Calculated properties

crystal; symmetry; case; method; result
Ni7Zn3; C2/m, No. 12; (110) surface plane, 10.3 Å film; PBEsol; "near-Fermi-level density of states (DOS, window half-width ≈ 0.2 eV) 1.089 states/eV per atom; spin polarization near E_F -48.23 %; max. atomic spin moment m_s 0.531 μ_B"
Sr2PdIn2Sn4; I4/mmm, No. 139; (101) surface plane, 5.7 Å film; PBEsol; surface formation energy 0.56 J/m^2